Task: estimate the DFT-PBEsol result for monoclinic MoAl2Cu3 [C2].
Answer: DOS near E_F (about ±0.4 eV) 0.621 states/eV per atom

Q: What does DFT-r2SCAN give for a neutral H interstitial defect in tetragonal Y2ZrPd9 [P4/mmm] (24-atom host supercell)?
A: The DOS near E_F (about ±0.4 eV) is 0.217 states/eV per atom.

Q: What does DFT-HSE06 give for monoclinic Fe3Co2Pt3Ni4 [Pm]?
A: The DOS near E_F (about ±0.4 eV) is 0.241 states/eV per atom, the spin polarization near E_F is -22.46 % and the maximum local spin moment is 3.525 μB.

Q: What does DFT (LDA) give for Cd on the Pd site (site 1 of 5) in tetragonal Pd12CuIn3 [P4/mmm] (sublattice concentration 1/24)?
A: The DOS near E_F (about ±0.4 eV) is 0.736 states/eV per atom.

Task: estimate the WC result for Ag on the Cu site (10-fold site) in tetragonal YHfCu4 [P4/mmm] (12.5% Ag doping).
Answer: DOS near E_F (about ±0.4 eV) 0.412 states/eV per atom

Task: estimate the DFT-PBEsol result for hexagonal TbRh3B2 [P6/mmm].
Answer: DOS near E_F (about ±0.4 eV) 1.279 states/eV per atom, spin polarization near E_F -69.66 % and maximum local spin moment 5.900 μB

Task: estimate the DFT-HSE06 result for Y2AuIn8 [Cmmm].
Answer: DOS near E_F (about ±0.4 eV) 0.343 states/eV per atom

Task: estimate the DFT-r2SCAN result for a neutral C monovacancy (site 1 of 3) in tetragonal Ti3V3C5N [P4/mmm] (48-atom host supercell) (remark: doubtful).
Answer: DOS near E_F (about ±0.4 eV) 0.427 states/eV per atom, spin polarization near E_F 1.45 %, total spin magnetic moment of the cell 0.555 μB and maximum local spin moment 0.939 μB

Task: estimate the r2SCAN+rVV10 result for Fe substituting for In (site 3 of 3) in Pt3In2 [P63/mmc] (1 in 16).
Answer: DOS near E_F (about ±0.4 eV) 0.250 states/eV per atom, spin polarization near E_F -10.41 %, total spin magnetic moment of the cell 4.353 μB and maximum local spin moment 3.678 μB

Task: estimate the DFT-r2SCAN result for Re on the Al site in trigonal aluminium diboride [P-3m1] (sublattice concentration 1/18).
Answer: DOS near E_F (about ±0.4 eV) 0.129 states/eV per atom

Task: estimate the DFT-r2SCAN result for a neutral Ti-on-Mo antisite defect (site 2 of 2) in orthorhombic TiMo2NbSe8 [Pmm2] (24-atom host supercell).
Answer: DOS near E_F (about ±0.4 eV) 0.548 states/eV per atom

Task: estimate the SG4 result for tetragonal Mo3Ge2Si4 [I4/mmm].
Answer: DOS near E_F (about ±0.4 eV) 0.164 states/eV per atom, Voigt–Reuss–Hill shear modulus 178.9 GPa, Hill-averaged Young's modulus 418.0 GPa, C11 396.3 GPa, C12 121.3 GPa and C13 94.80 GPa

Q: What does optB86b-vdW give for cubic YPo [Fm-3m]?
A: The DOS near E_F (about ±0.4 eV) is 0.650 states/eV per atom.

Q: What does MS-B86bl give for Mg on the Sc site (site 2 of 3) in tetragonal LaSc3Zn4 [P4/mmm] (sublattice concentration 1/12)?
A: The DOS near E_F (about ±0.4 eV) is 0.818 states/eV per atom.

Q: What does r2SCAN+rVV10 give for Y on the Zr site in rhombohedral Be17Zr2 [R-3m] (sublattice concentration 1/4)?
A: The DOS near E_F (about ±0.4 eV) is 0.155 states/eV per atom.

Q: What does DFT-PBEsol give for C on the N site (site 3 of 4) in tetragonal Hf6TiN7 [I4/mmm] (14.3% C doping)?
A: The DOS near E_F (about ±0.4 eV) is 0.313 states/eV per atom.

Q: What does DFT-r2SCAN give for Pt on the Ni site in tetragonal Zr4NiP [P4/mcc] (25% Pt doping)?
A: The DOS near E_F (about ±0.4 eV) is 0.828 states/eV per atom.

Task: estimate the DFT-HSE06 result for W3PN2 [R32].
Answer: DOS near E_F (about ±0.4 eV) 0.443 states/eV per atom

Q: What does DFT-HSE06 give for Fe on the vanadium site in MAX-phase V2GaC (25% Fe doping)?
A: The DOS near E_F (about ±0.4 eV) is 0.281 states/eV per atom, the spin polarization near E_F is -16.12 %, the total spin magnetic moment of the cell is 1.47 μB and the maximum local spin moment is 2.640 μB.

Q: What does DFT-HSE06 give for Se on the N site in rhombohedral Zr3TiN [R-3m] (sublattice concentration 1/7)?
A: The DOS near E_F (about ±0.4 eV) is 0.637 states/eV per atom.

Q: What does DFT-PBEsol give for Sr on the Y site in monoclinic LaYGe3 [C2/c] (sublattice concentration 1/6)?
A: The DOS near E_F (about ±0.4 eV) is 0.520 states/eV per atom.

Task: estimate the DFT-r2SCAN result for a neutral N monovacancy (site 2 of 4) in orthorhombic Zr5Ti3N8 [Cmm2] (32-atom host supercell).
Answer: DOS near E_F (about ±0.4 eV) 0.377 states/eV per atom

Q: What does DFT-HSE06 give for a neutral Al-on-Nb antisite defect in tetragonal Ti2NbAl9 [I4/mmm] (48-atom host supercell)?
A: The DOS near E_F (about ±0.4 eV) is 0.246 states/eV per atom.

Q: What does DFT-PBEsol give for a neutral C monovacancy in trigonal dizirconium carbide [P-3m1] (27-atom host supercell)?
A: The DOS near E_F (about ±0.4 eV) is 0.886 states/eV per atom.

Q: What does SOGGA give for La on the Sr site (14-fold site) in hexagonal Sr5As3 [P6_3/mcm] (sublattice concentration 1/30)?
A: The DOS near E_F (about ±0.4 eV) is 0.319 states/eV per atom.

Q: What does r2SCAN-L give for Sb on the Te site (site 3 of 3) in 1T'-tantalum(IV) telluride (sublattice concentration 1/18)?
A: The DOS near E_F (about ±0.4 eV) is 0.431 states/eV per atom.

Task: estimate the rVV10 result for Bi on the Se site (site 1 of 6) in trigonal TaMo3Se6Te2 [P3m1] (sublattice concentration 1/18).
Answer: DOS near E_F (about ±0.4 eV) 0.430 states/eV per atom, spin polarization near E_F -0.59 %, total spin magnetic moment of the cell 0.837 μB and maximum local spin moment 0.133 μB

Q: What does DFT-PBEsol give for a neutral Pt-on-Ge antisite defect in tetragonal Zr2PtGe2 [P4/mbm] (30-atom host supercell) (remark: doubtful: the average over energy may be far from the value at the Fermi level itself, and can even change the other way)?
A: The DOS near E_F (about ±0.4 eV) is 0.471 states/eV per atom.

Q: What does rMS-RPBEl give for Ni substituting for Ti in β-Ti3Au [Pm-3n] (1 in 24)?
A: The DOS near E_F (about ±0.4 eV) is 1.000 states/eV per atom.

Task: estimate the DFT (LDA) result for a neutral Al monovacancy in tetragonal Mn2Au3Al [P4mm] (24-atom host supercell).
Answer: DOS near E_F (about ±0.4 eV) 0.517 states/eV per atom, spin polarization near E_F -34.41 %, total spin magnetic moment of the cell 32.55 μB and maximum local spin moment 3.873 μB

Task: estimate the DFT-PBEsol result for Sc on the Zr site (next to 5 Rh and 3 Ru) in trigonal Zr3RuRh2 [P-3m1] (sublattice concentration 1/18).
Answer: DOS near E_F (about ±0.4 eV) 0.822 states/eV per atom

Task: estimate the DFT-r2SCAN result for tetragonal ScPd9Ag2 [P4/mmm].
Answer: DOS near E_F (about ±0.4 eV) 0.811 states/eV per atom